Simulation summary

r²SCAN+U gives CoSi(BO3)2 [R-3] (remark: the magnetic order is undecided) a net magnetic moment μ of 0.30 Bohr magnetons per atom.

r²SCAN gives Rb4Na2Pd3H6 [I4/mmm] a net magnetic moment μ of 0.00 Bohr magnetons per atom.